Simulation summary

20 nm of Si with 7.5×10²⁰ cm⁻³ P on 1×10¹⁸ cm⁻³ B, after 0.0054 s at 1250 °C with 0.68 times the interstitials by VASP (r2SCAN) with the Fermi model → drive-in distance 15.8 nm, sheet resistance Rsq 183 Ω/sq, abruptness at the junction 1.33 nm/decade, activated dopant concentration at the surface 33.0 10¹⁹ cm⁻³